[rev-vdW-DF2//r2SCAN+rVV10] trisilylamine adsorbed on amorphous SiO2 with 4.1 Si-CH3 per nm², coverage 0.69 per nm², intact (remark: not checked against measurements; one small patch, and a learned potential made the glass): electronic adsorption energy ΔE_ads, exothermic negative = -0.56 eV